First-principles data

When neutral antisite Te on the Bi sublattice in SnBiSbTe4 [R3m] (simulation box of 28 atoms) is calculated with rev-vdW-DF2, the mean radial shift ⟨Δr⟩ of the defect's first neighbours (negative if inward) is -0.018 Å and the greatest distance moved by any host atom is 0.121 Å.

When a neutral vacancy on the W sublattice in tungsten monophosphide [P-6m2] (simulation box of 36 atoms) is calculated with GGA-PBEsol, the mean radial shift ⟨Δr⟩ of the defect's first neighbours (negative if inward) is -0.068 Å and the greatest distance moved by any host atom is 0.072 Å.

When a neutral vacancy on the Bi sublattice (site 3 of 3) in nevskite (bismuth monoselenide) (simulation box of 36 atoms) is calculated with PBE+D3(BJ), the mean radial shift ⟨Δr⟩ of the defect's first neighbours (negative if inward) is 0.035 Å and the greatest distance moved by any host atom is 0.214 Å.

We ran PBEsol+D3(BJ) on the (11-20) surface of ZnHgTe2 [R3m] (11.3 Å film) and found that its electron affinity is 4.25 eV.

We ran PBE0@PBE on akimotoite (magnesium metasilicate) [R-3] and found that its computed minimum vertical band gap is 8.482 eV. When MgSiO3 (enstatite, Pbca) is measured, the band gap is 8.8 eV (300 K, normal-incidence specular reflectance).

We ran MS2 on FeCoPdNi [Pmmm] and found that its DOS near E_F (about ±0.4 eV) is 0.433 states/eV per atom, its spin polarization near the Fermi level is -32.67 % and its highest spin magnetic moment among all atomic sites is 3.016 μB.

We ran GGA-PBEsol on SrPbTi2O6 [Fm-3m] (remark: doubtful: it includes the strain energy of another functional's geometry) and found that its enthalpy of mixing ΔH_mix from the Pm-3m end members SrTiO3 and PbTiO3 is -0.609 meV per atom.

We ran PBE+D3(BJ) on a 2D form of gamma-HAlO2 [Cmc2_1] (1L) and found that its cleavage energy is 1.09 J m-2.

We ran GGA-PBEsol on a sheet of alpha-GeSe [Pnma] (1 layer) (remark: doubtful: it includes the strain energy of another functional's geometry) and found that its ΔH_f is -0.16 eV per atom.

When a (010) thin film of ordered In0.5Ga0.5N (slab thickness of about 12 Å, surface indexed in the ordered cell) is calculated with GGA-PBEsol, the ionization potential is 5.16 eV.

When the (110) surface of IrNi2Cu [Pmmm] (6.3 Å thick layer) is calculated with GGA-PBEsol, the electron work function is 5.28 eV.

When a neutral Ge vacancy in Mn3Ge [Pm-3m] (32-atom cell) is calculated with GGA-PBEsol (remark: doubtful), the net spin magnetization integrated over the cell is 39.52 μB.

When the (100) surface of NaCuSe [P4/nmm] (10.1 Å thick layer) is calculated with PBE+D4, the ionization potential is 3.52 eV.

When the (010) surface of alpha-zirconium monosilicide (7.6 Å thick layer) is calculated with r²SCAN, the computed electronic band gap is 0.00 eV. When bulk ZrSi (B27, Pnma) is measured, the band gap is 0 eV (metallic, no gap).

We ran GGA-PBEsol on C54 titanium disilicide and found that its DOS near E_F (about ±0.2 eV) is 0.354 states/eV per atom.

We ran PET-OMat-S (machine-learned potential) on the (010) surface of ordered Ta0.5Nb0.5P [Pc] (9.4 Å thick layer) and found that its specific surface energy is 2.23 J m-2.

When Zr-site vanadium (8-fold site) in Zr3GeO8 [I-42m] (1 out of 6) is calculated with BLYP (remark: doubtful), the net spin magnetization integrated over the cell is 1 μB.

We ran rev-vdW-DF2 on a 2D form of boron monophosphide [Fmm2] (5-layer slab) and found that its ionization potential is 5.35 eV.

We ran MACE-MPA-0 (machine-learned potential) on CdSnS3 [R-3] and found that its Voigt–Reuss–Hill shear modulus is 14.94 GPa, its E_VRH is 41.51 GPa, its single-crystal elastic constant C11 is 105.6 GPa, its single-crystal elastic constant C12 is 61.48 GPa, its single-crystal elastic constant C13 is 36.61 GPa and its single-crystal elastic constant C33 is 88.60 GPa.

When a neutral Si-on-C antisite in Ge3Si2C [P3m1] (24-atom cell, from the pure elements) is calculated with optB88-vdW (remark: doubtful: it includes the strain energy of another functional's geometry), the energy of formation is -1.84 eV.

We ran GGA-PBEsol on InGaTeSe [Ima2] and found that its average distance between Te and its 2 nearest neighbours is 2.650 Å.

When Ti4InAlC2 [P-6m2] is calculated with GGA-PBE, the DOS near E_F (about ±0.4 eV) is 0.389 states/eV per atom.

We ran rSCAN on Ni-site Cu in Zr2Ni [I4/mcm] (+1.2% equibiaxial strain parallel to (001), Cu doping level 25%) and found that its DOS near E_F (about ±0.4 eV) is 1.055 states/eV per atom.

We ran GGA-PBE on the (010) surface of CaZn3Se4 [Amm2] (5.1 Å thick layer) and found that its average nearest-neighbor distance ⟨d_NN⟩ is 2.447 Å, its geometric slab thickness excluding atomic radii is 4.154 Å and its minimum distance between any two atoms is 2.378 Å.